Calculated properties

Formula; Case; Theory; Remark; Asymptotic reaction energy (separated reactants to separated products) [eV]
Ga dangling bond with two As and one O back-bond near the Al₂O₃/cation-terminated In₀.₅Ga₀.₅As(001) interface; 0.5 Å into the In0.5Ga0.5As from interface 2, the lower cation-terminated (001) face of In0.5Ga0.5As against Al2O3, total charge 0, reaction: Ga• + HCl → Ga-Cl + H; LC-ωPBE; "one path at one site in one model; the dangling bond's spin starts on another atom; not checked against measurements"; 0.26
Si(110)/SiO₂ interface; Si dangling bond (backed by three Si, a centre of the Pb family) near the interface, 0.9 Å into the Si from interface 1, total charge 0, reaction: Si• + HCl → Si-Cl + H; DFT-r2SCAN; "one path at one site in one model; not checked against measurements"; 0.72
a Si dangling bond (backed by two Si and one O) near the interface of HfO2/SiO2 on Si(001); 0.6 Å into the Si from interface 1, the upper (001) face of Si against SiO2, total charge 0, reaction: Si• + H2 → Si-H + H; LC-ωPBE; "one path at one site in one model; the same calculation in HSE06 missed its lab check"; 0.89
a Ge dangling bond (backed by two Si and one Ge) near the interface of SiO2 on relaxed Si0.5Ge0.5(001); 0.9 Å into the Si0.5Ge0.5 from interface 1, total charge 0, reaction: Ge• + HCl → Ge-Cl + H; HISS; "one path at one site in one model; an end point may not be fully relaxed; not checked against measurements"; 1.08
Ge dangling bond back-bonded to two Ge and one O near the Al₂O₃/Ge(001) interface; 0.9 Å into the Ge from interface 1, the upper (001) face of Ge against Al2O3, total charge 0, reaction: Ge• + HF → Ge-F + H; RPBE; "one path at one site in one model; a carrier stays in the bands, so the reacting atoms have another charge; not checked against measurements"; 1.46
Si DB with Si_2O backbonding near the interface of Al₂O₃/SiO₂/Si(001); 0.5 Å into the Si from interface 1, the upper (001) face of Si against SiO2, total charge 0, reaction: Si• + H2 → Si-H + H; RPBE; "one path at one site in one model; the same calculation in HSE06 missed its lab check"; 1.13
a Si dangling bond (backed by two N and one O) near the interface of Si4O5N2 on Si(001); 1.9 Å into the amorphous Si4O5N2 from interface 1, total charge 0, reaction: Si• + HF → Si-F + H; RPBE; "one path at one site in one model; the bonds that change differ from those named; may include a change elsewhere in the stack; not checked against measurements"; -0.32
Ge dangling bond back-bonded to three Ge atoms near the GeO₂/Ge(111) interface; 1.0 Å into the Ge from interface 1, total charge 0, reaction: Ge• + H2 → Ge-H + H; HISS; "one path at one site in one model; may include a change elsewhere in the stack; not checked against measurements"; 1.37
•N≡Ga2Al center near the Si₃N₄ interface with polar Al₀.₂₅Ga₀.₇₅N surfaces; 0.9 Å into the Al0.25Ga0.75N from interface 2, the N face, (000-1), of Al0.25Ga0.75N against Si3N4, total charge 0, reaction: N• + H2 → N-H + H; DFT-HSE06; "one path at one site in one model; an end point may not be fully relaxed; not checked against measurements"; -0.35
near-interface Ga dangling bond with three N back-bonds at SiO₂ on both polar faces of Al₀.₂₅Ga₀.₇₅N; 0.6 Å into the Al0.25Ga0.75N from interface 1, the metal face, (0001), of Al0.25Ga0.75N against SiO2, total charge 0, reaction: Ga• + HF → Ga-F + H; LC-ωPBE; "one path at one site in one model; not checked against measurements"; 0.42
near-interface Ga dangling bond with three N back-bonds at Si₃N₄ on both polar faces of GaN; 0.6 Å into the GaN from interface 1, the Ga face, (0001), of GaN against Si3N4, total charge 0, reaction: Ga• + H2 → Ga-H + H; RPBE; "one path at one site in one model; not checked against measurements"; 1.56
Si dangling bond bonded to two Si atoms and one Ge atom near the SiO₂/strained Si₀.₇₅Ge₀.₂₅(110) interface, Si₀.₇₅Ge₀.₂₅ at the in-plane lattice constant of Si; 0.8 Å into the Si0.75Ge0.25 from interface 2, total charge 0, reaction: Si• + HF → Si-F + H; DFT-HSE06; "one path at one site in one model; not checked against measurements"; 0.65
silicon dangling bond with two N neighbors and one O neighbor, near the interface between Si(001) and Si₂N₂O; 3.4 Å into the amorphous Si2N2O from interface 2, total charge 0, reaction: Si• + HF → Si-F + H; LC-ωPBE; "one path at one site in one model; an end point may not be fully relaxed; not checked against measurements"; -0.02
a Ga dangling bond (backed by two Sb and one O) near the interface of Al2O3 on Ga-terminated GaSb(001); 0.2 Å into the GaSb from interface 1, the upper cation-terminated (001) face of GaSb against Al2O3, total charge 0, reaction: Ga• + HF → Ga-F + H; HISS; "one path at one site in one model; an end point may not be fully relaxed; not checked against measurements"; 0.56
near-interface Ga dangling bond with three N back-bonds at SiO₂ on both polar faces of GaN; 0.7 Å into the GaN from interface 1, the Ga face, (0001), of GaN against SiO2, total charge 0, reaction: Ga-H + HF → Ga-F + H2; RPBE; "one path at one site in one model; an end point may not be fully relaxed; not checked against measurements"; -0.49
Si dangling bond back-bonded to two Si and one O near the Al₂O₃/Si(001) interface; 0.6 Å into the Si from interface 1, the upper (001) face of Si against Al2O3, total charge 0, reaction: Si• + HF → Si-F + H; HISS; "one path at one site in one model; not checked against measurements"; 0.06
a Ga dangling bond (backed by three As) near the interface of HfO2 on GaAs(110); 1.0 Å into the GaAs from interface 2, the lower (110) face of GaAs against HfO2, total charge 0, reaction: Ga• + HCl → Ga-Cl + H; r2SCAN+rVV10; "one path at one site in one model; not checked against measurements"; 0.56
three-coordinated Si bonded to one Ge, one O and one Si near the interface of HfO₂/SiO₂ on Si₀.₅Ge₀.₅(001) biaxially strained to Si; 0.7 Å into the Si0.5Ge0.5 from interface 1, the upper (001) face of Si0.5Ge0.5 against SiO2, total charge 0, reaction: Si• + H2 → Si-H + H; HISS; "one path at one site in one model; the same calculation in HSE06 missed its lab check"; 0.92